Q: What does r²SCAN+rVV10 give for Nb2Te3 (C2/m)?
A: The surface energy γ of the lowest-energy face in its most stable termination is 0.25 J/m² and the WF of the most easily formed facet in its most stable termination is 4.73 eV.

Q: What does a fit to the RPA's screening (on r²SCAN's bands) give for In4SeS5 (Imma)?
A: The screening parameter μ is 1.23 Å⁻¹.